DFT (PBEsol) run on ZrHfC2 (space group R-3m, no. 166), substitutional chlorine on the carbon site, 1-in-32 replacement (remark: doubtful: the k-mesh, or the interpolation on it, may be too coarse) finished: density of states N(E) averaged over approximately EF ± 0.4 eV = 0.177 states/eV per atom
PET-OMAD-S (machine-learned potential) run on KAuS (space group Cmcm), (100) surface, 6.3 Å film finished: surface energy σ = 0.16 J/m2
DFT (PBE) run on PtNi (space group C2/m, no. 12), (100) slab, 8.7 Å thick finished: surface energy σ = 1.66 J/m2
DFT (PBEsol) run on hcp nickel (space group P63/mmc, no. 194), (10-10) slab, 6.4 Å thick finished: density of states N(E) averaged over approximately EF ± 0.2 eV = 1.956 states/eV per atom, degree of spin polarisation around EF = -83.99 %, largest local spin magnetic moment μ_spin = 0.701 Bohr magnetons
DFT (PBE) run on SnInNb6 (space group Pm-3, no. 200), substitutional aluminum on the tin site, 1-in-4 replacement finished: unit-cell edge length a = 5.304 angstrom, average bond length at the dopant site (12 nearest neighbors) = 2.888 angstrom, ΔV/V (per-atom volumes) = -0.787 %
DFT (PBEsol) run on germanium diselenide (GeSe2), (110) surface slab, approximately 7 Å thick, with O on the outermost Se sites finished: average nearest-neighbor distance = 2.239 angstrom, thickness d from the bottommost to the topmost atom = 5.275 angstrom, distance from a substituted site to the nearest host atom in the film = 1.813 angstrom
rev-vdW-DF2 run on Re3N (space group P-6m2), (11-20) surface, 5.6 Å film finished: work function = 4.94 eV
PET-MAD-S 1.6 (machine-learned potential) run on Ta2O5 (space group Pmmn), (010) surface, 13.1 Å film finished: surface energy σ = 0.79 J/m2